First-principles data

Within DFT-PBEsol, the band of the O-H stretch of weakly hydrogen-bonded OH bonded to Si (the higher in wavenumber of 2 such; 2 modes per cell) at the reacting site before the step O-H* + InMe3 → O-InMe2* + CH4 on α-cristobalite SiO2(101) with 4.9 single silanols per nm² (1.6 nm² cell) (remark: not checked against measurements; rough, from few k-points) is found to have an integrated IR absorption intensity per cell, summed over both in-plane polarisations of 790 km/mol.